First-principles data

* Ga₇AlP₇As in No. 8, neutral P antisite on the Ga site (site 3 of 7), 32-atom host supercell, chemical potentials taken from the elemental phases: MACE-MPA-0 (machine-learned potential) formation energy E_f 2.25 eV
* Ti2Co in I4/mmm: PBEsol density of states within about 0.2 eV of the Fermi energy 0.884 states/eV per atom, average band velocity magnitude at E_F 2.743 10⁵ m/s, spin polarization ratio near the Fermi energy 5.40 %, highest spin moment of any atom 0.289 μ_B
* Ta2WMo2S10 in Cm, sheet, 2 layers: rVV10 workfunction 5.98 eV
* ordered In₀.₂₅Ga₀.₇₅N in No. 25, substitutional O impurity at the N site (next to 2 Ga and 2 In), sublattice concentration 1/16: LDA (remark: doubtful: it includes the strain energy of another functional's geometry) substitutional energy -1.51 eV
* Hf₅Ga₂C₃ in No. 12, substitutional B impurity at the C site (site 2 of 2), sublattice concentration 1/9: HSE06 substitutional energy 1.32 eV
* KTaN₂ in No. 122, neutral O interstitial defect, supercell size: 32 atoms: r²SCAN maximum change in position of a host atom 0.907 Å
* lithium azide (LiN₃), (010) slab, slab thickness = 11.5 Å: PBEsol valence band maximum below the vacuum level 5.86 eV
* ZrNi5Si in P4/mmm, neutral Ni-on-Si antisite, 28-atom cell: LDA density of states within about 0.4 eV of the Fermi energy 0.501 states/eV per atom
* Mn₂GeSe₄ in No. 121: PBEsol+DMFT (remark: not the ground state) largest lasting magnetic moment of any d shell in the paramagnetic regime 4.797 μ_B, maximum instantaneous local moment of a d shell 4.818 μ_B
* In₂GaAs₂Sb in No. 164, substitutional Al impurity at the Ga site, sublattice concentration 1/4: r²SCAN unit-cell edge length a 3.962 Å, unit-cell parameter c 10.25 Å, average nearest-neighbor distance at the 6-coordinate dopant site 2.687 Å, volume change per atom -0.290 %
* SrPbCuO₃ in No. 15: MACE-MPA-0 (machine-learned potential) (remark: doubtful: the cell and its end members may not have kept one structure) enthalpy of mixing ΔH_mix from the Immm end members Sr₂CuO₃ and Pb₂CuO₃ -7.747 meV per atom
* CrGa₂Sb₂ in No. 72, (010) slab, slab thickness = 11.7 Å: LDA net magnetization 0.39 Bohr magnetons per atom
* HfSiC₂ in No. 26, (010) slab, slab thickness = 18.6 Å: LDA electron affinity 3.80 eV
* CsClF in I4/mmm, (110) surface, 9.0 Å film: PET-MAD-S 1.6+D3(BJ) (machine-learned potential) E_surf 0.19 J m⁻²
* TiCu₆Al₆ in No. 12, neutral Cu vacancy defect (site 1 of 2), 26-atom host supercell, chemical potentials taken from the elemental phases: r²SCAN formation energy E_f 1.29 eV
* LuBiO₄ in No. 15, neutral He interstitial defect, 24-atom host supercell, chemical potentials taken from the elemental phases: r²SCAN formation energy E_f 0.85 eV
* Ag₂GeS₂Se in No. 36, (100) slab, slab thickness = 17.7 Å: r²SCAN valence band maximum below the vacuum level 5.68 eV
* SrAu₈Ag₃ in No. 8: r²SCAN+rVV10 density of states within about 0.4 eV of the Fermi energy 0.264 states/eV per atom
* chalcopyrite AgGaTe₂, substitutional P impurity at the Ga site, sublattice concentration 1/8: MS-B86bl (remark: doubtful: it includes the strain energy of another functional's geometry) substitutional energy 2.35 eV
* ferroelectric RDP (RbH₂PO₄): r²SCAN+D3(BJ)-ATM calculated largest E_g near the Fermi energy 6.118 eV, calculated highest occupied to lowest unoccupied eigenvalue gap 6.118 eV
* PdNiF2 in R-3m, (11-20) surface, 5.7 Å film: PBEsol mean distance to the closest neighbouring atom 2.065 Å, distance between the top and bottom atomic planes of the slab 4.494 Å, minimum distance between any two atoms 1.880 Å
* SrCa₂Zn₅Ga₄ in No. 5: SG4 density of states within about 0.4 eV of the Fermi energy 0.365 states/eV per atom, enthalpy of mixing ΔH_mix from the R-3m end members SrCa₂Zn₉ and SrCa₂Ga₉ -38.80 meV per atom
* BaGa in No. 194: HSEsol density of states within about 0.4 eV of the Fermi energy 0.825 states/eV per atom
* ordered SnS₀.₂₅Se₁.₇₅, two-dimensional crystal: optB86b-vdW (remark: doubtful) electron affinity 5.36 eV